Computed values

We ran DFT (PBEsol) on Au3 Cu2 [P-3m1] and found that its theoretical energy gap is 0.00 eV.
When C9H9ClO3 [P21] is calculated with MS0, the reciprocal of the direction-averaged inverse hole effective mass is 2.731 m_0.
When Cu1 Ir1 W1 [I4mm] is calculated with r2SCAN+rVV10, the DOS within ~0.2 eV of EF is 0.600 states/eV per atom and the average band velocity magnitude at EF is 2.997 10⁵ m/s.
We ran PET-OMat-S (machine-learned potential) on Zr2VTe4 [P-1] and found that its cell volume per atom is 26.1 Å³/atom.
We ran DFT-LDA on Au1 Mn3 N1 [P-4m2] (+3% (110) biaxial strain) and found that its DOS within ~0.4 eV of EF is 0.950 states/eV per atom and its maximum site-projected spin moment is 3.171 μ_B.
We ran MACE-MPA-0 (machine-learned potential) on Al3 C1 N5 Ti3 [P3m1] and found that its lowest optical-branch frequency at the BZ center (negative for an imaginary mode) is 102.2 cm^-1.
When Al1 As1 Ga1 P1 [P3m1] (+1.5% (0001) biaxial strain) is calculated with DFT (PBEsol), the lattice parameter a is 3.981 angstrom, the c-axis length is 6.414 angstrom, the ρ_calc is 3.822 g/cm³, the mean nearest-neighbour (NN) spacing is 2.401 angstrom, the shortest Al–X distance (X in the first shell) is 2.409 angstrom and the longest Al bond length in the first coordination shell is 2.471 angstrom.
We ran WC on Ir1 Pd1 Pt2 Si4 [Pm] (-1% (010) biaxial strain) and found that its theoretical energy gap is 0.00 eV.